Relaxed structures from a DFT study of F on As's site in Ga3AlAs4 (P-43m)

They can include metastable forms and reference structures, such as a clean host or a free molecule. Learned potentials proposed many of the starting structures, and made any amorphous part.

A periodic cell (Al6As23FGa18, charge +2), relaxed in r2SCAN with forces of up to 0.27 eV/Å left:
48
Lattice="-5.6712 -5.6712 5.6712 -5.6712 5.6712 5.6712 -5.6712 0 -11.3425" pbc="T T T"
As -7.064 -1.377 -9.933
As -7.121 1.375 -7.073
Ga -8.299 -2.627 -5.917
Al -11.343 0.028 -5.667
Ga -8.547 2.842 -5.677
Al -11.29 -5.579 -5.619
Al -5.645 0.025 -5.648
F -10.3 -4.519 -4.662
As -9.927 1.417 -4.253
As -7.077 -1.418 -4.229
As -4.231 1.401 -4.225
Ga -11.345 2.849 -2.878
Ga -8.507 0.026 -2.846
Ga -2.807 -0.023 -2.813
Ga -5.639 2.818 -2.819
Ga -11.602 -2.61 -2.625
As -12.738 1.378 -1.453
As -7.064 -4.222 -1.406
As -15.61 -1.381 -1.387
As -9.886 -1.423 -1.414
As -4.249 -1.411 -1.41
As -7.079 1.412 -1.425
As -9.957 4.23 -1.396
Ga -8.512 -2.859 0.036
Al -11.306 0.027 0.012
Al -5.674 -0.004 0.004
Ga -8.466 2.824 0.016
As -12.721 -1.451 1.369
As -7.091 -1.423 1.411
As -9.889 1.413 1.425
As -4.274 1.43 1.423
As -7.07 4.264 1.42
Ga -5.7 -2.867 2.809
Ga -8.483 -0.013 2.848
Ga -2.861 -0.008 2.796
Ga -11.288 2.827 2.827
Ga -5.675 2.854 2.854
Ga -13.919 -0.265 3.075
As -4.312 -1.414 4.232
As -7.075 -4.256 4.264
As -9.921 -1.409 4.254
As -7.083 1.427 4.257
Ga -8.536 -2.87 5.644
Al -11.313 -0.001 5.688
Ga -8.482 2.859 5.662
As -7.128 -1.403 7.037
As -9.909 1.444 7.077
Ga -8.556 -0.004 8.494

A periodic cell (Al6As23FGa18), relaxed in r2SCAN with forces of up to 0.31 eV/Å left:
48
Lattice="-5.6712 -5.6712 5.6712 -5.6712 5.6712 5.6712 -5.6712 0 -11.3425" pbc="T T T"
Ga -8.582 -0.147 -8.38
As -7.167 1.368 -7.05
As -9.876 -1.657 -6.85
Al -5.604 -0.027 -5.764
Al -11.311 -0.053 -5.656
Ga -8.532 2.875 -5.644
Ga -8.373 -3.289 -5.264
F -11.1 -4.322 -4.332
As -6.984 -1.463 -4.309
As -9.919 1.408 -4.252
Ga -8.427 -0.037 -2.933
Ga -2.832 -0.009 -2.878
Ga -11.58 -2.818 -2.807
Ga -14.197 0.052 -2.775
Ga -11.285 2.883 -2.821
As -9.796 4.467 -1.67
As -9.836 -1.548 -1.57
As -7.061 1.401 -1.464
As -4.19 -1.407 -1.402
As -12.664 1.398 -1.414
As -15.647 -1.283 -1.282
Al -11.222 -0.087 -0.123
Ga -8.481 2.924 -0.145
Ga -8.433 -2.898 -0.046
Al -5.652 0.008 0.009
Al -0.195 0.108 0.132
As -12.675 -1.407 1.337
As -9.867 1.439 1.308
As -9.91 -4.265 1.367
As -7.063 -1.439 1.401
As -7.072 4.255 1.388
As -1.474 -1.467 1.471
As -4.265 1.391 1.516
Ga -14.03 0.401 2.385
Ga -11.324 -2.839 2.795
Ga -8.479 0.014 2.777
Ga -11.236 2.859 2.823
Ga -5.66 -2.831 2.889
Ga -5.678 2.894 2.902
As -7.148 -4.243 4.228
As -9.915 -1.416 4.22
As -12.667 1.423 4.191
As -7.062 1.384 4.263
Al -11.323 -0.013 5.645
Ga -8.563 -2.865 5.677
Ga -8.5 2.785 5.683
As -7.177 -1.387 7.075
As -9.952 1.413 7.105

A periodic cell (Al6As23FGa18, charge -2), relaxed in r2SCAN with forces of up to 0.42 eV/Å left:
48
Lattice="-5.6712 -5.6712 5.6712 -5.6712 5.6712 5.6712 -5.6712 0 -11.3425" pbc="T T T"
As -7.115 -1.438 -9.893
Ga -8.526 -0.071 -8.382
As -7.127 1.422 -7.024
As -9.814 -1.605 -6.88
Al -5.682 -0.013 -5.688
Al -11.297 -0.095 -5.609
Ga -8.491 2.88 -5.605
Ga -8.348 -3.19 -5.303
F -10.741 -4.541 -5.023
As -7.016 -1.387 -4.196
As -9.917 1.423 -4.232
As -12.578 -1.601 -4.146
Ga -8.831 -4.724 -3.209
Ga -2.941 0.034 -2.921
Ga -5.631 -2.795 -2.76
Ga -14.066 -0.069 -2.847
Ga -8.476 0.02 -2.808
Ga -11.282 2.885 -2.797
Ga -10.953 -3.228 -2.696
As -9.871 4.457 -1.553
As -7.112 -4.193 -1.418
As -4.217 -1.384 -1.371
As -12.684 1.416 -1.435
As -7.074 1.471 -1.403
As -9.862 -1.382 -1.348
Ga -8.564 2.93 -0.083
Al -11.335 -0.018 0.02
Al -5.661 0.04 0.023
Ga -8.43 -2.767 0.063
As -9.997 -4.168 1.374
As -9.921 1.467 1.415
As -7.118 4.262 1.411
As -7.012 -1.381 1.499
As -12.91 -1.207 1.477
As -4.237 1.395 1.471
Ga -11.429 -2.712 2.801
Ga -5.68 2.83 2.847
Ga -5.599 -2.85 2.919
Ga -8.504 0.038 2.858
As -7.212 -4.248 4.14
As -9.924 -1.404 4.286
As -7.051 1.386 4.313
Al -5.897 5.573 5.475
Ga -8.46 -2.831 5.724
Al -11.384 0.02 5.653
Ga -8.504 2.807 5.713
As -9.913 1.365 7.11
As -9.921 -1.421 9.918

A periodic cell (Al6As23FGa18, charge -4), relaxed in r2SCAN with forces of up to 0.59 eV/Å left:
48
Lattice="-5.6712 -5.6712 5.6712 -5.6712 5.6712 5.6712 -5.6712 0 -11.3425" pbc="T T T"
Ga -8.476 -0.008 -8.409
As -6.952 1.486 -7.195
As -9.813 -1.483 -6.965
Al -11.309 -0.045 -5.654
Al -5.661 0.011 -5.721
Ga -8.428 2.765 -5.686
F -10.345 -4.962 -5.213
Ga -8.736 -3.075 -5.009
As -12.631 -1.49 -4.184
As -7.013 -1.328 -4.209
As -9.914 1.421 -4.227
As -12.765 4.205 -4.213
Ga -10.695 -3.138 -3.14
Ga -2.868 0.033 -2.89
Ga -5.656 -2.781 -2.797
Ga -14.069 -0.02 -2.818
Ga -8.464 0.031 -2.787
Ga -11.36 2.759 -2.724
As -9.891 4.319 -1.489
As -7.05 -4.197 -1.367
As -9.884 -1.39 -1.384
As -4.214 -1.394 -1.398
As -7.064 1.481 -1.378
As -12.863 1.459 -1.256
Ga -8.429 -2.749 0.036
Al -11.376 -0.032 0.004
Al -5.646 0.03 -0.009
Ga -8.589 2.876 -0.027
As -9.922 -4.2 1.374
As -9.947 1.424 1.437
As -4.198 1.38 1.389
As -7.1 4.248 1.398
As -7.025 -1.351 1.478
As -12.875 -1.323 1.46
Ga -14.454 0.579 2.604
Ga -11.391 -2.766 2.778
Ga -5.665 2.764 2.756
Ga -5.586 -2.785 2.897
Ga -8.512 0.036 2.86
As -4.227 4.119 4.14
As -7.129 -4.236 4.194
As -9.927 -1.405 4.266
As -7.069 1.416 4.274
Al -5.852 5.402 5.398
Ga -8.452 -2.776 5.715
Al -11.343 0.045 5.679
Ga -8.509 2.819 5.713
As -9.915 1.393 7.131

A periodic cell (Al6As23FGa18, charge -3, atomic moments summing to 0.6 μB), relaxed in r2SCAN with forces of up to 0.48 eV/Å left:
48
Lattice="-5.6712 -5.6712 5.6712 -5.6712 5.6712 5.6712 -5.6712 0 -11.3425" pbc="T T T"
Ga -8.509 -0.054 -8.383
As -7.069 1.445 -7.078
As -9.909 4.231 -7.097
As -9.821 -1.561 -6.906
Al -5.664 -0.009 -5.711
Al -11.299 -0.072 -5.615
Ga -8.451 2.848 -5.618
Ga -8.457 -3.139 -5.228
F -10.758 -4.582 -5.049
As -12.602 -1.564 -4.158
As -7.006 -1.353 -4.2
As -9.905 1.421 -4.226
As -12.781 4.215 -4.209
Ga -8.882 -4.798 -3.215
Ga -2.918 0.022 -2.933
Ga -10.898 -3.147 -2.817
Ga -5.648 -2.779 -2.755
Ga -14.07 -0.048 -2.835
Ga -8.465 0.024 -2.789
Ga -11.294 2.84 -2.763
As -9.862 4.402 -1.531
As -7.117 -4.197 -1.42
As -4.211 -1.378 -1.374
As -12.733 1.425 -1.376
As -7.064 1.482 -1.388
As -9.869 -1.352 -1.326
Ga -8.592 2.898 -0.051
Al -5.654 0.046 0.019
Ga -8.426 -2.762 0.053
Al -11.351 -0.016 0.051
As -9.963 -4.193 1.358
As -7.108 4.245 1.405
As -7.018 -1.365 1.494
As -12.895 -1.25 1.499
As -4.221 1.393 1.459
As -9.933 1.455 1.458
Ga -11.398 -2.742 2.778
Ga -5.662 2.825 2.836
Ga -5.606 -2.827 2.913
Ga -8.505 0.033 2.872
As -7.207 -4.248 4.139
As -9.928 -1.406 4.284
As -7.054 1.402 4.308
Al -5.911 5.53 5.457
Al -11.39 0.034 5.649
Ga -8.464 -2.817 5.721
Ga -8.511 2.81 5.721
As -9.928 1.372 7.116

A periodic cell (Al6As23FGa18, charge +1, atomic moments summing to 0.5 μB), relaxed in r2SCAN with forces of up to 0.34 eV/Å left:
48
Lattice="-5.6712 -5.6712 5.6712 -5.6712 5.6712 5.6712 -5.6712 0 -11.3425" pbc="T T T"
As -7.134 1.365 -7.087
As -9.939 -1.498 -7.035
Ga -8.353 -2.837 -5.703
Al -11.336 -0.008 -5.671
Al -5.622 0.01 -5.704
Ga -8.527 2.854 -5.686
Al -11.444 -5.54 -5.53
F -10.857 -4.357 -4.322
As -7.015 -1.415 -4.264
As -9.905 1.401 -4.277
Ga -8.475 -0.013 -2.88
Ga -11.311 2.836 -2.869
Ga -11.521 -2.83 -2.834
Ga -2.816 -0.022 -2.845
As -9.884 -1.513 -1.525
As -12.7 1.382 -1.454
As -9.894 4.295 -1.495
As -4.234 -1.415 -1.419
As -7.071 1.403 -1.447
As -15.634 -1.302 -1.301
Al -11.275 -0.049 -0.071
Ga -8.476 -2.865 -0.023
Al -5.663 0.004 0.004
Ga -8.475 2.844 -0.046
As -12.69 -1.454 1.348
As -9.888 -4.265 1.4
As -7.077 -1.434 1.397
As -1.441 -1.439 1.44
As -9.888 1.4 1.364
As -7.075 4.252 1.404
As -4.276 1.433 1.462
Ga -11.309 -2.859 2.82
Ga -5.682 -2.861 2.827
Ga -2.885 -0.059 2.848
Ga -14.005 -0.038 2.82
Ga -8.482 -0.008 2.811
Ga -11.277 2.823 2.811
Ga -5.676 2.893 2.895
As -7.114 -4.242 4.248
As -9.923 -1.412 4.229
As -12.697 1.429 4.239
As -7.077 1.407 4.253
Ga -8.555 -2.853 5.652
Al -11.318 -0.016 5.67
Ga -8.499 2.822 5.657
As -7.141 -1.408 7.047
As -9.918 1.417 7.086
Ga -8.534 0.002 8.527

A periodic cell (Al6As23FGa18, charge +2), relaxed in r2SCAN with forces of up to 0.27 eV/Å left:
48
Lattice="-5.6712 -5.6712 5.6712 -5.6712 5.6712 5.6712 -5.6712 0 -11.3425" pbc="T T T"
As -7.121 1.357 -7.064
Ga -8.265 -2.592 -5.936
Al -11.352 0.024 -5.658
Ga -8.553 2.823 -5.681
Al -5.634 0.023 -5.632
F -10.198 -4.805 -4.497
As -7.077 -1.408 -4.22
As -9.934 1.412 -4.246
As -4.224 1.401 -4.203
Ga -11.365 2.825 -2.862
Ga -8.521 0.022 -2.837
Ga -2.79 -0.022 -2.782
Ga -5.661 2.81 -2.809
Ga -11.634 -2.59 -2.585
As -7.104 -4.241 -1.435
As -9.897 -1.423 -1.399
As -4.258 -1.414 -1.407
As -12.76 1.36 -1.442
As -7.096 1.404 -1.412
As -9.976 4.223 -1.398
Ga -8.515 -2.87 0.037
Al -11.324 0.017 0.026
Al -5.689 -0.021 0.011
Ga -8.489 2.822 0.018
Al -16.946 0.007 0.105
As -12.742 -1.462 1.372
As -7.099 -1.441 1.424
As -1.427 -1.42 1.426
As -9.908 1.408 1.432
As -4.288 1.417 1.424
As -7.09 4.253 1.422
Ga -5.705 -2.885 2.825
Ga -8.504 -0.03 2.849
Ga -2.872 -0.013 2.799
Ga -11.305 2.822 2.836
Ga -5.698 2.832 2.849
Ga -14.021 -0.228 2.991
As -4.32 -1.419 4.238
As -7.042 -4.272 4.324
As -9.932 -1.427 4.261
As -7.103 1.407 4.259
As -4.283 4.255 4.275
Ga -8.539 -2.878 5.659
Al -11.349 -0.017 5.671
Ga -8.506 2.839 5.658
As -7.14 -1.398 7.05
As -9.94 1.428 7.065
Ga -8.588 -0.008 8.496

A periodic cell (Al6As23FGa18, charge +2), relaxed in r2SCAN with forces of up to 0.29 eV/Å left:
48
Lattice="-5.6712 -5.6712 5.6712 -5.6712 5.6712 5.6712 -5.6712 0 -11.3425" pbc="T T T"
As -7.124 1.375 -7.088
Ga -8.22 -2.562 -5.972
Al -5.626 0.04 -5.67
Ga -8.537 2.856 -5.695
Al -11.399 -5.524 -5.525
F -10.703 -4.38 -4.354
As -9.909 1.41 -4.278
As -7.039 -1.402 -4.242
Ga -8.504 0.014 -2.857
Ga -11.321 2.834 -2.896
Ga -11.517 -2.806 -2.815
Ga -2.812 -0.024 -2.817
As -9.898 -1.49 -1.502
As -12.716 1.377 -1.463
As -7.047 -4.22 -1.411
As -4.252 -1.415 -1.417
As -7.074 1.407 -1.44
As -9.94 4.228 -1.413
As -15.631 -1.304 -1.311
Ga -8.501 -2.839 0.006
Al -11.281 -0.018 -0.039
Al -5.666 0.009 0.006
Ga -8.456 2.816 0.009
As -9.877 -4.263 1.423
As -12.701 -1.457 1.354
As -7.078 -1.422 1.402
As -1.432 -1.409 1.432
As -9.882 1.388 1.392
As -4.285 1.459 1.445
As -7.072 4.266 1.42
Ga -11.297 -2.864 2.836
Ga -5.699 -2.879 2.804
Ga -8.477 -0.015 2.835
Ga -2.883 -0.007 2.807
Ga -11.273 2.808 2.804
Ga -5.68 2.895 2.897
Ga -13.874 -0.284 3.086
As -9.928 -1.403 4.241
As -4.323 -1.424 4.238
As -7.099 -4.24 4.264
As -7.087 1.423 4.258
Ga -8.554 -2.849 5.644
Al -11.312 -0.004 5.687
Al -5.686 0.019 5.684
Ga -8.499 2.842 5.657
As -7.137 -1.414 7.046
As -9.909 1.427 7.082
Ga -8.551 -0.007 8.511

A periodic cell (Al6As23FGa18, charge +1, atomic moments summing to 0.5 μB), relaxed in r2SCAN with forces of up to 0.34 eV/Å left:
48
Lattice="-5.6712 -5.6712 5.6712 -5.6712 5.6712 5.6712 -5.6712 0 -11.3425" pbc="T T T"
As -7.095 -1.428 -9.879
As -7.12 1.365 -7.058
As -9.966 -1.472 -7.041
Ga -8.252 -2.701 -5.821
Al -5.602 -0.003 -5.689
Ga -8.507 2.858 -5.655
Al -11.342 0.003 -5.633
Al -11.433 -5.524 -5.51
F -10.89 -4.283 -4.339
As -7.006 -1.413 -4.222
As -9.899 1.406 -4.25
Ga -11.515 -2.836 -2.82
Ga -14.212 0.001 -2.794
Ga -8.477 -0.004 -2.845
Ga -2.812 -0.027 -2.829
Ga -11.285 2.854 -2.838
As -9.881 -1.518 -1.507
As -9.856 4.29 -1.463
As -4.224 -1.417 -1.394
As -12.679 1.366 -1.438
As -7.059 1.405 -1.423
As -15.625 -1.3 -1.271
Ga -8.461 -2.876 -0.013
Al -11.266 -0.069 -0.029
Al -5.658 -0.001 0.025
Ga -8.461 2.84 -0.011
As -9.879 -4.27 1.417
As -12.689 -1.454 1.393
As -7.076 -1.436 1.417
As -9.879 1.394 1.389
As -7.059 4.252 1.43
As -4.271 1.435 1.479
Ga -11.301 -2.861 2.835
Ga -5.689 -2.878 2.834
Ga -14.075 0.028 2.766
Ga -8.475 -0.009 2.836
Ga -2.871 -0.04 2.861
Ga -11.266 2.803 2.851
Ga -5.663 2.895 2.92
As -9.919 -1.413 4.248
As -7.116 -4.245 4.267
As -12.7 1.406 4.252
As -7.067 1.411 4.273
Ga -8.55 -2.849 5.671
Al -11.314 -0.014 5.684
Ga -8.482 2.827 5.683
As -7.142 -1.406 7.077
As -9.909 1.415 7.102

A periodic cell (Al6As23FGa18, charge +1, atomic moments summing to 0.5 μB), relaxed in r2SCAN with forces of up to 0.42 eV/Å left:
48
Lattice="-5.6712 -5.6712 5.6712 -5.6712 5.6712 5.6712 -5.6712 0 -11.3425" pbc="T T T"
As -9.887 -1.412 -7.088
As -7.07 1.381 -7.09
Al -11.294 0.025 -5.704
Al -5.6 0.033 -5.651
Ga -8.512 2.826 -5.694
Ga -8.515 -2.843 -5.615
Al -11.248 5.635 -5.547
F -10.242 -4.999 -4.285
As -7.037 -1.387 -4.278
As -9.903 1.421 -4.258
Ga -8.44 0.033 -2.875
Ga -11.354 2.821 -2.851
Ga -14.175 0.031 -2.835
Ga -2.755 0.009 -2.783
Ga -11.548 -2.585 -2.626
As -7.075 -4.22 -1.473
As -15.571 -1.394 -1.411
As -9.838 -1.39 -1.421
As -4.223 -1.401 -1.413
As -12.756 1.431 -1.411
As -7.057 1.435 -1.421
As -9.938 4.243 -1.425
Ga -8.465 -2.845 0.015
Al -11.306 0.042 -0.026
Al -5.641 0.014 0
Ga -8.467 2.845 0.002
As -12.714 -1.431 1.349
As -9.856 -4.24 1.448
As -7.049 -1.417 1.41
As -9.887 1.426 1.413
As -4.232 1.441 1.416
As -7.059 4.279 1.41
Ga -11.306 -2.827 2.838
Ga -5.635 -2.825 2.845
Ga -8.468 -0.001 2.823
Ga -2.829 -0.015 2.802
Ga -11.291 2.877 2.803
Ga -5.657 2.858 2.835
Ga -14.059 -0.155 2.905
As -9.89 -1.406 4.242
As -7.065 1.427 4.241
As -6.972 -4.257 4.326
Ga -8.487 -2.855 5.646
Al -11.326 0.004 5.642
Ga -8.493 2.828 5.652
As -7.086 -1.376 7.036
As -9.923 1.427 7.069
As -7.092 4.227 7.086

A periodic cell (Al6As23FGa18, charge -1, atomic moments summing to 0.6 μB), relaxed in r2SCAN with forces of up to 0.28 eV/Å left:
48
Lattice="-5.6712 -5.6712 5.6712 -5.6712 5.6712 5.6712 -5.6712 0 -11.3425" pbc="T T T"
Ga -8.449 0.045 -8.471
As -6.901 1.523 -7.273
As -9.908 -1.341 -7.067
Ga -8.442 2.767 -5.793
Al -5.684 0.08 -5.707
Al -11.226 5.509 -5.572
Ga -8.895 -2.849 -5.299
As -12.72 -1.325 -4.272
As -7.119 -1.332 -4.304
As -9.918 1.473 -4.278
Ga -10.943 -2.853 -3.293
Ga -5.694 -2.752 -2.92
Ga -14.148 0.058 -2.838
Ga -8.479 0.075 -2.838
Ga -2.757 0.055 -2.783
Ga -11.43 2.771 -2.802
As -7.16 -4.212 -1.538
As -9.934 -1.355 -1.488
As -4.263 -1.376 -1.446
As -7.063 1.479 -1.41
As -9.988 4.233 -1.408
As -12.929 1.523 -1.284
Ga -8.532 -2.762 -0.055
Al -11.375 0.056 -0.087
Al -5.654 0.041 -0.005
Ga -8.508 2.865 0.007
As -12.701 -1.467 1.325
F -15.653 0.158 1.329
As -9.864 -4.23 1.41
As -7.074 -1.397 1.399
As -1.46 -1.449 1.43
As -9.947 1.438 1.386
As -4.212 1.438 1.399
As -7.08 4.311 1.39
Ga -11.291 -2.823 2.822
Ga -14.124 -0.237 2.838
Ga -8.509 0.033 2.798
Ga -5.658 2.865 2.772
Ga -5.631 -2.776 2.86
As -9.902 -1.383 4.24
As -7.107 1.488 4.193
As -6.95 -4.239 4.37
Al -11.372 0.055 5.601
Al -5.69 0.088 5.622
Ga -8.54 2.859 5.639
Ga -8.454 -2.775 5.691
As -9.955 1.448 7.061
As -9.887 -1.434 9.86

A periodic cell (Al6As23FGa18, charge -1, atomic moments summing to 0.6 μB), relaxed in r2SCAN with forces of up to 0.64 eV/Å left:
48
Lattice="-5.6712 -5.6712 5.6712 -5.6712 5.6712 5.6712 -5.6712 0 -11.3425" pbc="T T T"
Ga -8.553 -0.117 -8.393
As -7.133 1.397 -7.07
As -9.864 -1.623 -6.86
Al -5.672 -0.015 -5.725
Al -11.325 -0.071 -5.626
Ga -8.513 2.858 -5.647
Ga -8.399 -3.199 -5.277
F -10.878 -4.678 -4.615
As -12.696 -1.51 -4.186
As -7.026 -1.415 -4.234
As -9.923 1.412 -4.242
Ga -2.901 0.014 -2.889
Ga -11.184 -3.018 -2.801
Ga -5.623 -2.801 -2.794
Ga -14.136 -0.025 -2.809
Ga -8.465 0.005 -2.843
Ga -11.309 2.874 -2.82
As -9.868 4.474 -1.621
As -7.072 -4.227 -1.44
As -9.846 -1.418 -1.402
As -4.227 -1.399 -1.383
As -12.703 1.411 -1.406
As -7.074 1.448 -1.425
Al -0.252 -0.097 -0.079
Ga -8.545 2.935 -0.119
Ga -8.445 -2.835 0.019
Al -11.3 -0.028 -0.024
Al -5.677 0.016 0.019
As -9.973 -4.218 1.377
As -12.815 -1.307 1.409
As -9.911 1.468 1.377
As -7.121 4.251 1.404
As -7.049 -1.42 1.462
As -4.261 1.377 1.484
Ga -14.273 0.622 2.415
Ga -11.384 -2.766 2.808
Ga -8.504 0.025 2.819
Ga -5.634 -2.847 2.91
Ga -5.69 2.839 2.855
As -7.183 -4.252 4.195
As -9.925 -1.408 4.266
As -7.073 1.381 4.286
As -4.288 4.28 4.289
Ga -8.512 -2.849 5.716
Al -11.378 -0.008 5.657
Ga -8.549 2.76 5.69
As -9.955 1.363 7.116
As -7.182 4.164 7.116

A periodic cell (Al6As23FGa18, charge -2), relaxed in r2SCAN with forces of up to 0.21 eV/Å left:
48
Lattice="-5.6712 -5.6712 5.6712 -5.6712 5.6712 5.6712 -5.6712 0 -11.3425" pbc="T T T"
As -6.948 -1.193 -9.961
Ga -8.483 0.02 -8.486
As -7.112 1.48 -7.071
Ga -8.92 -3.142 -5.708
Ga -8.557 2.891 -5.706
Al -5.758 0.006 -5.636
Al -10.873 -4.949 -5.17
As -7.249 -1.512 -4.358
As -9.935 1.471 -4.253
As -4.219 1.385 -4.238
Ga -11.409 -3.149 -3.244
Ga -5.714 -2.765 -2.907
Ga -8.535 -0.034 -2.867
Ga -11.377 2.892 -2.866
Ga -14.175 0.037 -2.815
Ga -2.736 0.061 -2.746
As -10.033 -1.529 -1.596
As -7.101 -4.202 -1.435
As -4.259 -1.37 -1.425
As -7.098 1.424 -1.429
As -12.763 1.49 -1.438
As -15.639 -1.183 -1.27
As -9.95 4.212 -1.311
Ga -8.597 -2.786 -0.056
Al -11.328 0 -0.123
Al -5.654 0.072 0.021
Ga -8.484 2.826 0.07
As -12.654 -1.471 1.367
As -7.135 -1.369 1.37
As -9.947 1.401 1.411
As -4.229 1.504 1.449
As -7.045 4.307 1.44
F -15.358 0.001 1.657
Ga -11.288 -2.857 2.83
Ga -5.716 -2.753 2.829
Ga -8.505 0.048 2.85
Ga -5.593 2.974 2.92
Ga -13.957 -0.309 3.038
As -4.288 -1.339 4.223
As -7.089 1.519 4.247
As -9.944 -1.367 4.254
As -6.972 -4.181 4.374
Ga -8.492 -2.754 5.657
Al -11.318 0.091 5.686
Al -5.692 0.066 5.656
Ga -8.429 2.985 5.718
As -7.119 -1.327 7.077
As -9.895 1.527 7.097

A periodic cell (Al6As23FGa18, charge -3, atomic moments summing to 0.6 μB), relaxed in r2SCAN with forces of up to 0.47 eV/Å left:
48
Lattice="-5.6712 -5.6712 5.6712 -5.6712 5.6712 5.6712 -5.6712 0 -11.3425" pbc="T T T"
Ga -8.478 -0.028 -8.424
As -7.026 1.455 -7.106
As -9.804 -1.517 -6.954
Al -11.292 -0.051 -5.65
Al -5.628 0.002 -5.722
Ga -8.441 2.852 -5.67
Ga -8.458 -3.068 -5.306
F -10.433 -5.242 -4.799
As -9.899 1.438 -4.26
As -12.601 -1.528 -4.189
As -7.004 -1.338 -4.234
Ga -8.869 -4.699 -3.306
Ga -10.897 -3.104 -2.873
Ga -14.071 -0.038 -2.859
Ga -2.84 0.049 -2.889
Ga -5.635 -2.774 -2.805
Ga -8.469 0.034 -2.819
Ga -11.298 2.849 -2.792
As -9.86 4.428 -1.581
As -7.086 -4.186 -1.447
As -9.865 -1.356 -1.358
As -4.203 -1.379 -1.411
As -12.733 1.436 -1.404
As -7.062 1.484 -1.416
Ga -8.6 2.917 -0.103
Ga -8.412 -2.765 0.024
Al -11.356 -0.014 0.01
Al -5.647 0.037 -0.019
As -9.921 -4.184 1.379
As -4.207 1.385 1.404
As -9.928 1.46 1.404
As -7.114 4.254 1.367
As -7.007 -1.369 1.469
As -12.909 -1.228 1.457
Ga -11.407 -2.726 2.752
Ga -8.503 0.039 2.825
Ga -5.676 2.794 2.753
Ga -5.573 -2.814 2.882
As -4.233 4.165 4.143
As -7.084 -4.238 4.221
As -9.919 -1.397 4.25
As -7.057 1.4 4.264
Al -5.863 5.389 5.456
Al -11.381 0.038 5.625
Ga -8.455 -2.795 5.701
Ga -8.542 2.78 5.678
As -9.931 1.36 7.095
As -7.162 4.162 7.105

A periodic cell (Al6As23FGa18, charge -1, atomic moments summing to 0.6 μB), relaxed in r2SCAN with forces of up to 0.48 eV/Å left:
48
Lattice="-5.6712 -5.6712 5.6712 -5.6712 5.6712 5.6712 -5.6712 0 -11.3425" pbc="T T T"
Ga -8.531 -0.064 -8.403
As -7.112 1.415 -7.044
As -9.851 -1.576 -6.903
Al -5.683 -0.009 -5.684
Al -11.304 -0.063 -5.616
Ga -8.496 2.891 -5.623
Ga -8.412 -3.1 -5.36
F -10.694 -4.543 -4.958
As -12.608 -1.562 -4.171
As -7.032 -1.407 -4.192
As -9.913 1.428 -4.232
Ga -2.929 0.029 -2.901
Ga -5.625 -2.814 -2.769
Ga -14.088 -0.059 -2.827
Ga -8.477 0.023 -2.814
Ga -11.296 2.891 -2.807
Ga -11.051 -3.096 -2.748
As -9.881 4.458 -1.55
As -7.078 -4.213 -1.397
As -9.846 -1.402 -1.361
As -4.222 -1.395 -1.377
As -12.704 1.416 -1.406
As -7.075 1.466 -1.41
Al -0.2 -0.082 -0.159
Ga -8.535 2.936 -0.08
Al -11.326 -0.018 0.014
Al -5.664 0.029 0.017
Ga -8.428 -2.803 0.061
As -9.995 -4.178 1.392
As -1.449 -1.434 1.449
As -9.905 1.466 1.402
As -7.111 4.268 1.42
As -7.022 -1.396 1.484
As -12.886 -1.222 1.465
As -4.242 1.397 1.463
Ga -14.451 0.75 2.55
Ga -11.414 -2.714 2.821
Ga -8.491 0.032 2.847
Ga -5.683 2.827 2.847
Ga -5.613 -2.856 2.903
As -7.192 -4.253 4.16
As -4.26 4.255 4.249
As -9.913 -1.397 4.284
As -7.056 1.391 4.305
Ga -8.47 -2.837 5.711
Al -11.358 0.01 5.678
Ga -8.503 2.809 5.705
As -9.898 1.373 7.118
